First-principles data

formula	symmetry	case	theory	remark	result
amorphous InGaZnO4 (cooled at 3 K/ps)	-	Zn atom (bonded to 4 O; 2.79 Å from the defect) at interstitial H (charge +1; as a hydroxyl; nearest metals Zn at 2.4 Å, Zn at 2.5 Å, In at 2.7 Å, Ga at 2.7 Å and Zn at 2.8 Å)	LAK on r²SCAN geometries	such values missed their lab check; a learned potential made the glass; includes a lasting rearrangement of the glass	⁶⁷Zn C_Q -15.0 MHz
ferroelectric Pca2_1 Hf0.5Zr0.5O2(001) film sandwiched between W(110) electrodes under short-circuit conditions	-	8 cation planes thick, ordered alloy, bcc W strained to fit the film, abrupt single-domain model, polarization counted from cubic fluorite, with Y in place of all the outermost cations and 1/2 O removed for each outermost cation at its top interface	r²SCAN+rVV10	not checked against measurements; such voltages were far off in lab checks, mostly with the wrong sign	built-in voltage V_bi (top minus bottom electron barrier, D = 0) 0.14 V
free pair of neutral beryllium and sulfur atoms	-	lowest-energy electronic solution found, head-on encounter, energy as E_CM	scalar-relativistic LDA	not checked against measurements	apsis of the collision at 1 eV 1.290 Å; apsis of the collision at 3 eV 1.238 Å; apsis of the collision at 10 eV 1.114 Å; apsis of the collision at 30 eV 0.912 Å; apsis of the collision at 100 eV 0.628 Å; apsis of the collision at 300 eV 0.4313 Å
rearranged form of bare β-Ga2O3(010), after replacing 2.9 O per nm² by S	-	reaction O(surface) + H2S(g) → S(surface) + H2O(g), 1.37 nm² supercell	rev-vdW-DF2//r²SCAN+rVV10	not checked against measurements	mean reaction energy between zero coverage and this coverage -1.20 eV; avg. reaction energy, initial coverage 0.7 nm⁻², final coverage as stated -1.17 eV
(10-10) LaCl3 surface	-	reaction La* + 3 Cl* + 3 Hacac(g) → La vacancy + La(acac)3(g) + 3 HCl(g) at a top La atom (originally bonded to 8 Cl), 1.96 nm² supercell	ωB97M-V//r²SCAN+rVV10	r2SCAN+rVV10 missed its lab check on which materials etch	overall reaction energy per removed atom 4.31 eV
silicon (001) (clean, 2x1 reconstruction)	-	band of the Si-O stretch of OH bonded to Si (mixed with the bend of OH bonded to Si; the lower in wavenumber of 2 such; one mode per cell) at the reacting site after the step H2O(g) → OH* + H* (at the two atoms of one dimer (bare Si and bare Si)), 2.4 nm² surface cell	GGA-PBEsol	the product may have lower forms	bond length averaged over the stretching bonds 1.667 Å
amorphous Al2O3 with 7.2 OH/nm²	-	reaction O-H* + SiMe3Cl → O-SiMe3* + HCl (SiMe3Cl = chlorotrimethylsilane), 1.11 nm² surface unit cell, gas-phase pressure of 10 Pa	transition-state theory on HSE06-D3(BJ)//r²SCAN+rVV10	r2SCAN+rVV10 missed its lab check on sticking probabilities; a lower path may exist; one patch of a glass that a learned potential made; other bonds change too; the slab has a lower form	Arrhenius activation energy at 250 °C, relative to the adsorbed state 0.49 eV; log10 of the surface reaction rate constant relative to the adsorbed state, k in s⁻¹, T = 250 °C 6.2; log10(k_rev/s⁻¹) at 250 °C 6.5; log10 of the reaction probability per impingement at T = 250 °C -3.1
clean (001) surface of silicon with 2×1 periodicity	-	reaction SiHCl3(g) → SiCl3* + H* (dissociative adsorption; SiCl3 goes to the Ge atom and H to the Si atom) at neighbouring atoms of two dimers in one row (bare Si and bare Ge), 2.36 nm² supercell	transition-state theory on RPBE//r²SCAN+rVV10	r2SCAN+rVV10 missed its lab check on barriers; the path was followed in a higher electronic state	log10 of the rate in s⁻¹ per unoccupied site for gas-phase reactant at 1 Torr crossing the barrier at 400 °C -4.3; log10 of the rate in s⁻¹ per unoccupied site for gas-phase reactant at 1 Torr crossing the barrier at 600 °C -3.0; log10 of the rate in s⁻¹ per unoccupied site for gas-phase reactant at 1 Torr crossing the barrier at 800 °C -2.1; log10 of the rate in s⁻¹ per unoccupied site for gas-phase reactant at 1 Torr crossing the barrier at 1000 °C -1.5
bare Cu(111)	-	reaction HfCp(NMe2)3 → Hf(C5H5)(NMe2)2* + NMe2* (HfCp(NMe2)3 = (cyclopentadienyl)tris(dimethylamido)hafnium) at a full inhibitor layer of butyl(dimethylamino)dimethylsilane (bound by SiMe2(nBu)(NMe2) → SiC8H20N* + ½ H2; 1.3 per nm²), 1.48 nm² cell, gas at 10 Pa	transition-state theory on optB88-vdW//r²SCAN+rVV10	not checked against measurements; the inhibitors move aside, over an unknown barrier; the product can fall back, so it assumes a further step that takes 1 s; with estimated vibrations	log₁₀ of the net reaction rate per surface site (s⁻¹) at 150 °C, side reactions ignored -23.9; log₁₀ of the net reaction rate per surface site (s⁻¹) at 250 °C, side reactions ignored -22.6; log₁₀ of the net reaction rate per surface site (s⁻¹) at 350 °C, side reactions ignored -21.8
gas-phase DEA pathway from La(CF3)2 to the fragment anion CF3⁻ and its neutral counterpart La(CF3)	-	-	r²SCAN-D4//ωB97X-D3(BJ)	not checked against measurements; the neutral has a lower form	thermochemical onset at 0 K 1.72 eV
Hf(NMe2)4 adsorbed on bare Pt(111)	-	coverage 0.94 per nm², intact	vdW-DF2	-	d_min(Hf_ads-Pt_surf) 2.92 Å
dissociation step SiHCH3(a) → CH3(a) + SiH(a) on the Si-terminated (10-11) slab of hexagonal MoSi2	-	-	harmonic transition-state theory on optB88-vdW//rev-vdW-DF2	the same calculation in rev-vdW-DF2 missed its lab check on barriers	log10 k_fwd (s⁻¹) at 200 °C 1.2; log10 k_fwd (s⁻¹) at 300 °C 3.2; log10 k_fwd (s⁻¹) at 400 °C 4.6; log10 k_b (s⁻¹ per site, unit coverages) at 300 °C 1.5
w-ZnO:Mg with Mg at 8.33% of cation sites	-	no applied stress, one SQS realization with cell contents Zn44Mg4O48	DFT-LDA	not checked against measurements	longitudinal bulk acoustic wave velocity along the c axis, open circuit 6.65 km/s
gaseous MgCl	-	name: magnesium monochloride	CCSD(T)//ωB97X-D3(BJ)	not checked against measurements	first vertical ionization energy 7.77 eV; IE_ad 7.70 eV; EA_v 1.49 eV; electron affinity (adiabatic) 1.59 eV; anion vertical detachment energy 1.71 eV
gaseous Si(CH2tBu)F3	-	name: trifluoro(neopentyl)silane	B2GP-PLYP-D3(BJ)//ωB97X-D3(BJ)	not checked against measurements	first vertical ionization energy 11.25 eV; adiabatic ionization energy (cation is a weakly bound complex of fragments) 9.78 eV
quartz (SiO2)	P3_221	Hf_i diffusion, path: the lowest for long-range travel along one line, charge +4	GGA-PBEsol	depends on the cell's size; not checked against measurements	E_m 1.04 eV
gaseous SnMe(vinyl)	-	name: methyl(vinyl)tin	binary-encounter-Bethe (BEB) theory on Hartree-Fock orbitals with an ωB97M-V threshold	not checked against measurements	σ_ion (total, electron impact, 70 eV) 12.5 Å²; σ_ion (total, electron impact, 100 eV) 11.7 Å²; σ_ion (total, electron impact, 200 eV) 8.85 Å²; σ_ion (total, electron impact, 500 eV) 4.99 Å²; σ_ion (total, electron impact, 1000 eV) 2.98 Å²
Ru(0001) surface carrying 5.3 adsorbed chlorine atoms per nm², with no termination before adsorption	-	0.76 nm² supercell	r²SCAN+rVV10	-	number of cleaved back bonds in the supercell 0.0
Pca2₁ Hf0.5Zr0.5O2 with Y on 6.25% and Ta on 6.25% of the cation sites	-	cell and ions relaxed to zero stress, single Hf14Zr14Y2Ta2O64 SQS cell, single-domain state, 1 along the long axis, 3 along P measured from the fluorite phase	r²SCAN+rVV10	not checked against measurements	C44 90 GPa; C55 91 GPa; C66 130 GPa
amorphous HfO2 with 6.7 OH/nm²	-	reaction OH* + MeSH → SMe* + H2O (MeSH = methanethiol), 1.19 nm² surface unit cell, gas-phase pressure of 10 Pa	transition-state theory on ωB97M-V//r²SCAN+rVV10	not checked against measurements; one patch of a glass that a learned potential made; the product isn't quite the equation's; with estimated vibrations	E_a,des of the gaseous product at 250 °C (Arrhenius) 0.45 eV; log10[k_des(product) (s⁻¹)] at 250 °C 12.6
decomposition of adsorbed Ta((CH3)3CN)(NH3) to adsorbed Ta(NH3) and (CH3)3CN on the nitrogen-terminated (10-11) surface of ε-TaN	-	-	RPBE//rev-vdW-DF2	this method puts whole depositions too far uphill	ΔE of reaction with adsorbates at infinite separation 0.00 eV
electron-impact fragmentation of Ge(NH2)3 gas into the positive ion Ge(NH2)2⁺ and the negative ion NH2⁻	-	-	CCSD(T)//ωB97X-D3(BJ)	not checked against measurements	thermochemical onset at 0 K 9.45 eV
Nb-O bond breaking by HF(aq) in Nb2O5 modeled as a NbO(OH)2-ONbO(OH)2 cluster	-	3 additional explicit waters, etchant concentration 1 mol/L, via initial coordination of the entering group to the metal	r²SCAN-D4/SMD//B3LYP-D4	this method missed its lab check; no saddle was found, so a constrained structure stands in for it; includes the metal's uptake of water; the metal may hold too few waters; forms with a further bridge, which can be much lower, were left out	Gibbs free energy change ΔG on going from the separated reactants to the second TS (Nb–O scission) at 25 °C -10.2 kJ mol⁻¹
bare Mo(110)	-	C atom (bonded to 3 H and C; C-C 1.51 Å) of intact adsorbed acetone, coverage 0.89 per nm²	r²SCAN+rVV10	-	d_min(C–H) 1.09 Å; largest bonded C–H distance 1.10 Å; perpendicular height above the outermost heavy atom of the adsorbate-free substrate 3.2 Å